{"formula": "KLaS2", "sg": "R-3m", "case": "(11-20) surface, 6.4 Å film", "xc": "r2SCAN meta-GGA", "electron affinity [eV]": 2.01}
{"formula": "CaBiO2I", "sg": "Cmcm, No. 63", "xc": "DFT (PBEsol)", "volume [Å³/atom]": 21.0}
{"formula": "YB2C2", "sg": "I4/mcm, No. 140", "case": "strontium-for-yttrium substitution, 1 of 8 replaced", "xc": "WC", "density of states within about 0.4 eV of the Fermi level [states/eV per atom]": 0.166}
{"formula": "intermetallic Ta2Pt2AlIn", "sg": "P-4m2, No. 115", "xc": "PET-OMat-S (machine-learned potential)", "elastic Debye temperature [K]": 286.4}
{"formula": "NiSi2 (nickel silicide)", "sg": "Fm-3m, No. 225", "case": "tantalum-for-nickel substitution, 1 of 8 replaced", "xc": "optB88-vdW", "density of states within about 0.4 eV of the Fermi level [states/eV per atom]": 0.373}
{"formula": "scheelite ScVO4", "case": "(001) surface, t_film = 7.9 Å", "xc": "DFT-LDA", "remark": "doubtful: it includes the strain energy of another functional's geometry", "surface energy [J/m2]": 0.91}
{"formula": "ScBiS3 (scandium bismuth sulfide)", "sg": "P21/m, No. 11", "case": "antimony-for-sulfur substitution (next to 3 Bi), 1 of 24 replaced", "xc": "AM05", "net spin moment of the cell [μB]": 0.998, "largest spin moment on one atom [μB]": 0.267}
{"formula": "Nb7V", "sg": "I4/mmm", "xc": "BEEF-vdW", "density of states within about 0.4 eV of the Fermi level [states/eV per atom]": 1.508}
{"formula": "Mg2Zn2STe3", "sg": "Pm, No. 6", "case": "iodine-for-sulfur substitution, 1 of 4 replaced", "xc": "PBEsol+D3", "remark": "doubtful: it includes the strain energy of another functional's geometry", "substitution energy [eV]": 1.77}
{"formula": "ordered Ga0.5Al0.5As", "sg": "Pm, No. 6", "case": "neutral interstitial arsenic, 48-atom supercell", "xc": "r2SCAN meta-GGA", "computed widest gap near the Fermi level [eV]": 0.762, "computed gap between filled and empty levels [eV]": 0.214}
{"formula": "intermetallic Ta2Co", "sg": "I4/mcm, No. 140", "case": "gallium-for-tantalum substitution, 1 of 16 replaced", "xc": "PET-OMat-S (machine-learned potential)", "substitution energy [eV]": 0.72}
{"formula": "intermetallic CaPd3Au", "sg": "Imma, No. 74", "case": "neutral palladium-site vacancy (next to 2 Au, 1 Ca and 6 Pd), 30-atom supercell, referenced to the pure elements", "xc": "DFT (PBEsol)", "defect formation energy [eV]": 0.99}
{"formula": "intermetallic La2Zr3Zn2", "sg": "R3m, No. 160", "case": "(11-20) surface, t_film = 7.6 Å", "xc": "r2SCAN meta-GGA", "computed band gap [eV]": 0.00}
{"formula": "intermetallic TiMo8", "sg": "C2/m, No. 12", "xc": "HSE06 hybrid DFT", "computed band gap [eV]": 0.00}
{"formula": "AuCuGa2O4 (gold copper gallium oxide)", "sg": "P-6m2, No. 187", "case": "silver-for-copper substitution, 1 of 4 replaced", "xc": "DFT (PBEsol)", "substitution energy [eV]": 0.51}
{"formula": "Hf5Co4Zn", "sg": "P4/mmm", "xc": "r2SCAN meta-GGA", "remark": "doubtful", "energy of formation [eV/atom]": -0.38}